DFT results

formula & space group & method & atomic volume [Å3/atom] \\
\hline
intermetallic Ti₅Ag & #65 & DFT (PBEsol) & 16.6 \\